{"compound": "B-Nb2O5", "space_group": "C2/c", "system": "Be on Nb's site", "method": "DD-RSH-CAM", "remark": "this charge state isn't settled", "nearest-neighbour distance dNN of Be (neighbour: O), charge +3 [Å]": 1.62, "displacement of Be from the lattice site in charge state +3 [Å]": 1.62, "nearest-neighbour distance dNN of Be (neighbour: O), charge +2 [Å]": 1.52, "displacement of Be from the lattice site in charge state +2 [Å]": 1.41, "nearest-neighbour distance dNN of Be (neighbour: O), charge 0 [Å]": 1.59, "displacement of Be from the lattice site in charge state 0 [Å]": 0.98}